tetragonal ordered La2YSn0.5Si0.5C (I4/mmm) | PET-MAD-S 1.6 (machine-learned potential) | Hill shear modulus 45.92 GPa | E_VRH 113.6 GPa | ω_max(Γ) of the simulation cell 455.0 cm⁻¹ | Poisson's ratio from the Hill-averaged bulk and shear moduli 0.237 | isotropic aggregate VP 4.791 km/s | transverse acoustic velocity vT in polycrystalline form 2.812 km/s